Calculations on GaSn3S7 in R-3 with r2SCAN+rVV10 yield a density of 4.35 g cm⁻³, an energy relative to the most stable decomposition products of 69 meV per atom and a cohesive energy of 3.70 eV atom⁻¹.